Simulation summary

[VASP (PBEsol) with Borisov's relation] Cu–0.15% Zr with a grain size of 200 nm and Σ5(310) grain boundaries: activation energy of the metal in the covered boundary = 1.60 eV, solute left in the grains = 0.094 at%, segregation energy = -1.75 eV, log10 of the lifetime in hours = 6.43